Simulation summary

surface-hydroxylated m-HfO2(-111) (2.3 OH_t and 2.3 OH_br per nm²), surface Hf atom (bonded to 6 O, and to Cl of the adsorbate; 1.6 Å below the adsorbate-free surface's top heavy atom; one of 2 alike) beside the adsorbed product of the step O-H* + TiCl4 → O-TiCl3* + HCl, coverage = 0.76/nm2 by r²SCAN ΔSCF on r²SCAN+rVV10 geometries (remark: its lab check passed, but had no case like this; its calibration, in a metal, may not carry over; the product may have lower forms; less sure for a transition metal in a compound) -> core-level Hf 4f7/2 binding energy (from the vacuum level of the adsorbate-free surface, calibrated to one measured line) 21.56 eV
α-quartz SiO2(0001) with 9.7 geminal silanols per nm², Hf atom (in C11H25HfN3; bonded to 3 N and 5 C, and to O of the surface) of reacted HfCp(NMe2)3 (turned into C11H25HfN3 (with H2 from the slab, on O)), coverage 0.70 per nm² by r²SCAN ΔSCF on r²SCAN+rVV10 geometries (remark: its lab check passed, but had no case like this; its calibration, in a metal, may not carry over; other products may be lower; less sure for a transition metal in a compound) -> core-level Hf 4f7/2 binding energy (from the vacuum level of the adsorbate-free surface, calibrated to one measured line) 22.25 eV